HSE06 predicts that a near-interfacial H_i defect in the SiO₂-on-Si(001) structure (model #2) (0.4 Å into Si from interface 2, 2 Si bonds at q = +1, 1 Si bonds at q = -1) (remark: one site in one model; a metastable level; its depth differs with its charge; this method missed its lab check; includes rebonding) has a vertical trap level ET − EV(Si) for charge 0 → +1 of -0.09 eV, an E(q = +1, geometry of q = 0) − E(q = +1, relaxed geometry) of 1.02 eV and a ΔQ = (Σ mi ΔR_i²)^½ between charge states +1 and 0 of 6.1 amu^½ Å.